Calculated properties

According to PBEsol, tetragonal iron thiogallate (P-42m) (in the FeGa<sub>2</sub>Se<sub>4</sub> lattice) has a lowest optical phonon at the zone centre (negative if imaginary) of 102.6 cm⁻¹.
At the PBEsol level, Ti2TaNbCu8 (C2/m) shows a lowest optical phonon at the zone centre (negative if imaginary) of 83.57 cm⁻¹.
According to PET-MAD-S 1.6 (machine-learned potential), tetragonal ZrHfIr<sub>6</sub> (P4/mmm) has a lowest optical phonon at the zone centre (negative if imaginary) of 105.7 cm⁻¹.
At the PBEsol level, trigonal Cd<sub>2</sub>HgZnTe<sub>4</sub> (P3m1) (shear strain of +2.25% between the [0001] and [11-20] directions) shows a lowest optical phonon at the zone centre (negative if imaginary) of 19.43 cm⁻¹.